Computed values

[ωB97M-V//ωB97X-D3(BJ)] gaseous LaH(OMe), name: hydrido(methoxo)lanthanum (remark: not checked against measurements): adiabatic EA = 0.66 eV
[ωB97M-V//ωB97X-D3(BJ)] gaseous AlH3(OMe2), name: (dimethyl ether)trihydridoaluminium (remark: not checked against measurements; the ion is at best metastable; a dipole-bound anion wouldn't show in this basis): adiabatic electron affinity EA_ad (anion fragments into a weakly bound complex) = -0.52 eV
[PBE0-D3(BJ)//ωB97X-D3(BJ)] gaseous Ni(CO)3(PMe3), name: tricarbonyl(trimethylphosphine)nickel (remark: not checked against measurements; the double hybrid and the other functionals disagree; the ion is at best metastable; a dipole-bound anion wouldn't show in this basis): adiabatic EA = -0.31 eV
[PBE0-D3(BJ)//ωB97X-D3(BJ)] gaseous BMe(NH2), name: amido(methyl)boron (remark: not checked against measurements; more diffuse functions might bind the anion more): adiabatic EA = -0.14 eV, E(neutral) − E(anion) at the anion's equilibrium geometry = 0.06 eV
[r²SCAN-D4//ωB97X-D3(BJ)] gaseous SF, name: sulfur monofluoride (remark: this method's mean absolute error is over its lab check's limit): adiabatic EA = 2.13 eV
[ωB97M-V//ωB97X-D3(BJ)] gaseous Co(O)H2, name: dihydridooxocobalt (remark: not checked against measurements; a species has a lower, rearranged form; a ground state's spin is unsure; the neutral has a lower form): adiabatic EA = 2.64 eV
[B2GP-PLYP-D3(BJ)//ωB97X-D3(BJ)] gaseous SiI(OMe)3, name: iodotrimethoxysilane (remark: not checked against measurements; the ion is at best metastable): adiabatic EA = -0.15 eV, E(neutral) − E(anion) at the anion's equilibrium geometry = 1.98 eV
[B2GP-PLYP-D3(BJ)//ωB97X-D3(BJ)] gaseous InMe3(NMe3), name: trimethyl(trimethylamine)indium (remark: not checked against measurements; the ion is at best metastable; a dipole-bound anion wouldn't show in this basis): adiabatic electron affinity EA_ad (anion fragments into a weakly bound complex) = -0.54 eV
[B2GP-PLYP-D3(BJ)//ωB97X-D3(BJ)] gaseous Zn(OH)(iPr-amd), name: (N,N'-diisopropylacetamidinato)(hydroxo)zinc (remark: not checked against measurements; the ion is at best metastable; a dipole-bound anion wouldn't show in this basis): adiabatic EA = -0.24 eV
[PBE0-D3(BJ)//ωB97X-D3(BJ)] gaseous Nb(SH)4, name: tetrakis(sulfanyl)niobium (remark: not checked against measurements; a ground state's spin is unsure): adiabatic EA = 1.81 eV, E(neutral) − E(anion) at the anion's equilibrium geometry = 2.33 eV
[PBE0-D3(BJ)//ωB97X-D3(BJ)] gaseous SnMe3(NC4H8), name: trimethyl(pyrrolidino)tin (remark: not checked against measurements; the ion is at best metastable): adiabatic EA = -0.42 eV, E(neutral) − E(anion) at the anion's equilibrium geometry = 0.97 eV
[ωB97M-V//ωB97X-D3(BJ)] gaseous CF3CH2CH2 (remark: not checked against measurements): adiabatic EA = 0.59 eV
[ωB97M-V//ωB97X-D3(BJ)] gaseous SiH3SiH2N(CH(CH3)2)CHCH3 (remark: not checked against measurements): adiabatic EA with rearrangement of the anion = 1.31 eV
[ωB97M-V//ωB97X-D3(BJ)] gaseous (CH3)2NCH2CHCH3 (remark: not checked against measurements): adiabatic EA = 0.07 eV
[B2GP-PLYP-D3(BJ)//ωB97X-D3(BJ)] gaseous HCOCl, name: formyl chloride (remark: not checked against measurements): adiabatic electron affinity EA_ad (anion fragments into a weakly bound complex) = 0.68 eV, vertical detachment energy (VDE) of the anion as a loosely bound fragment complex = 3.51 eV
[ωB97M-V//ωB97X-D3(BJ)] gaseous ZnEt2(PMe3), name: diethyl(trimethylphosphine)zinc (remark: not checked against measurements; the ion is at best metastable; a dipole-bound anion wouldn't show in this basis): adiabatic electron affinity EA_ad (anion fragments into a weakly bound complex) = -0.59 eV
[r²SCAN-D4//ωB97X-D3(BJ)] gaseous TiO(OH), name: hydroxooxotitanium (remark: not checked against measurements; a ground state's spin is unsure): adiabatic EA = 1.22 eV
[ωB97M-V//ωB97X-D3(BJ)] gaseous Ge(CH2SiMe3)Cl2, name: dichloro(trimethylsilylmethyl)germanium (remark: not checked against measurements): adiabatic EA = 2.95 eV
[PBE0-D3(BJ)//ωB97X-D3(BJ)] gaseous InMe(PH3), name: methyl(phosphine)indium (remark: not checked against measurements; more diffuse functions might bind the anion more): adiabatic EA = 0.15 eV, E(neutral) − E(anion) at the anion's equilibrium geometry = 0.19 eV
[ωB97M-V//ωB97X-D3(BJ)] gaseous SSF, name: fluorosulfidosulfur (remark: not checked against measurements): adiabatic EA = 1.97 eV
[CCSD(T)//ωB97X-D3(BJ)] gaseous SiF3(OEt), name: ethoxytrifluorosilane (remark: not checked against measurements; the ion is at best metastable; a dipole-bound anion wouldn't show in this basis): adiabatic EA = -0.85 eV
[r²SCAN-D4//ωB97X-D3(BJ)] gaseous EtSH, name: ethanethiol (remark: not checked against measurements; the ion is at best metastable): adiabatic electron affinity EA_ad (anion fragments into a weakly bound complex) = -0.49 eV, vertical detachment energy (VDE) of the anion as a loosely bound fragment complex = 2.39 eV
[ωB97M-V//ωB97X-D3(BJ)] gaseous Ni(NMe2), name: (dimethylamido)nickel (remark: not checked against measurements; a ground state's spin is unsure): adiabatic EA = 0.78 eV, E(neutral) − E(anion) at the anion's equilibrium geometry = 0.86 eV
[B2GP-PLYP-D3(BJ)//ωB97X-D3(BJ)] gaseous Ni(O2CH), name: (formato)nickel (remark: not checked against measurements; a ground state's spin is unsure): adiabatic EA = 0.89 eV, E(neutral) − E(anion) at the anion's equilibrium geometry = 1.34 eV